Calculations on Sr substituting for Ca in Ca2LaAgF8 (I4/mmm) (1 in 4) with SG4 yield a calculated widest band gap in the vicinity of the Fermi level of 3.518 eV and a calculated energy gap between occupied and unoccupied states of 3.518 eV.
With r²SCAN, we obtain for Mo-site Pb (next to 4 Nb and 4 Ta) in TaNb3Mo4 (Pmmm, No. 47) (1 in 16) a N(E) within ~0.4 eV of EF of 0.666 states/eV per atom.
Calculations on Fe13CoIr2 (P4/mmm) with PET-OMat-S (machine-learned potential) yield an enthalpy of formation of 0.0 eV per atom.
With r2SCAN+rVV10, we obtain for S-site As (next to 2 Mo and 1 W) in a sheet of WMoS2Se2 (1 in 12) (remark: doubtful: the cell isn't fully relaxed) an electron work function of 5.4 eV.
Calculations on La substituting for Y (14-fold site) in MgY4Zn2Al (R-3m) (1 in 16) with r²SCAN yield an a of 5.163 Å, a c-axis lattice parameter of 25.36 Å, an average nearest-neighbor distance at the 14-coordinate dopant site of 3.424 Å and a change in average atomic volume of 1.058 %.
Calculations on a (1 1 0) slab of TiMoSn (I4/mmm, No. 139) (4.4 Å film) with r²SCAN yield a N(E) within ~0.2 eV of EF of 1.000 states/eV per atom.
Calculations on a neutral Sc-on-Al antisite (site 2 of 2) in ScIn2Al2N5 (Cm, No. 8) (30-atom cell, from the pure elements) with optB88-vdW (remark: doubtful: it includes the strain energy of another functional's geometry) yield an E_form of -1.7 eV.
With PBEsol, we obtain for a (1 0 0) slab of MgPb4S4Se (Imm2, No. 44) (8.1 Å film) an ionisation energy of 4.5 eV.
With PBEsol, we obtain for PtCo2NiIrAl5 (Cm, No. 8) a N(E) within ~0.4 eV of EF of 0.488 states/eV per atom, a spin polarization near the Fermi level of 3.22 %, a maximum spin magnetic moment on a single atom of 0.730 Bohr magnetons and an excess enthalpy over a mechanical mixture of R3m PtCo2Ni2Al5 and R3m PtCo2Ir2Al5 of 2.110 meV/atom.
With HSE06, we obtain for Rb4O8ICl3 (Imm2, No. 44) a calculated energy gap of 3.2 eV.
Calculations on Al2SiTe (I-42d, No. 122) with SevenNet-0 (machine-learned potential) yield an elastic constant C44 of 19.67 GPa, a Poisson's ratio νH in the Hill approximation of 0.357, a longitudinal wave velocity of the polycrystalline aggregate of 4.654 km s⁻¹, an aggregate shear-wave velocity VS of 2.193 km s⁻¹ and an elastic Debye temperature θD of 243.7 K.
Calculations on a (0 1 0) slab of YS2 (C2/m, No. 12) (6.4 Å film) with HISS+SOC (remark: doubtful: it includes the strain energy of another functional's geometry) yield a surface energy γ of 0.8 J m⁻².